Computed values

Heusler Ni₂TiIn / the RPA on formation and cohesion (on r2SCAN's orbitals) / cohesive energy by the RPA 4.26 eV per atom